First-principles data

MgZn3O4 (Pmm2), at 5 GPa / DFT (PBEsol) / lattice constant a 3.202 Å / lattice constant b 6.381 Å / length of lattice vector c 4.484 Å / mass per unit volume 5.155 g/cm³ / mean NN distance 1.948 Å / minimum first-shell distance around Mg 1.937 Å
SnSi₅Ge₆ (No. 8), +2.4% strain along the [100] axis, no transverse cell relaxation / GFN1-xTB (tight binding) / strain energy Es 5.492 meV/atom / uniaxial stress (+ tensile, − compressive) 2.984 GPa
LuTaO₄ (No. 115) / DFT (PBE) / mass per unit volume 10.30 g/cm³ / mean NN distance 2.077 Å / lattice constant a 3.564 Å / average distance from the Lu site to its 4 nearest neighbors 2.137 Å; vs experimental value: LuTaO4 (phase not stated): density = 9.75 g/cm³
HfCrN2 (P4/mmm) / DFT (PBE) / elastic constant C12 145.6 GPa / elastic constant C13 96.94 GPa / elastic constant C33 538.4 GPa / elastic constant C44 124.0 GPa / largest atomic spin magnetic moment 2.741 Bohr magnetons / isotropic Poisson ratio (VRH) 0.227
L12 YIn₃ / DFT (PBEsol) / elastic constant C44 32.35 GPa / isotropic Poisson ratio (VRH) 0.290 / aggregate compressional wave velocity VP 3.703 km/s / transverse elastic wave velocity in the polycrystal 2.012 km/s / Debye characteristic temperature from elastic data 232.4 K
VS₂, sheet, +3% in-plane uniaxial strain perpendicular to the shortest lattice vector / r2SCAN meta-GGA / density of states N(E) averaged over approximately EF ± 0.2 eV 0.815 states/eV per atom / uniaxial stress as force per unit width (positive for tension) 2.559 N/m
cubic perovskite SrNbO₃ / DFT-LDA (remark: doubtful) / density of states N(E) averaged over approximately EF ± 0.2 eV 0.227 states/eV per atom
rhombohedral Sb (No. 166), biaxial ε∥ = -0.5%, (0001) plane / revPBE+D3(BJ) (remark: doubtful) / density of states N(E) averaged over approximately EF ± 0.2 eV 0.115 states/eV per atom
Sn3GeO8 (P2) / mBJ / computed minimum direct band gap 2.888 eV
GaAlO₃ (No. 8), biaxial ε∥ = -1.6%, (001) plane / DFT (PBE) / electron effective mass m* 0.32 m_e
MoTe2, sheet / HSE06@PBE / computed minimum direct band gap 1.669 eV
MgZnBr₄ (No. 65) / GW (G₀W₀@PBE) / computed minimum direct band gap 4.080 eV
SnWO5 (Cc), -3% uniaxial strain along [010] / r2SCAN meta-GGA / longest Sn–X distance (X = first-shell neighbor) 2.234 Å / average transverse strain 0.847 %
Al₂PSb (No. 115) / DFT (PBE) / mass per unit volume 3.406 g/cm³ / mean NN distance 2.494 Å / lattice constant a 4.140 Å / length of lattice vector c 5.877 Å / average distance from the Al site to its 4 nearest neighbors 2.542 Å
AlGaPAs (No. 6) / HSE06@PBE / computed minimum direct band gap 2.099 eV
HgZn₃Se₂Te₂ (No. 156), biaxial ε∥ = +1.5%, (0001) plane / DFT (PBE) / V/N 28.8 A^3/atom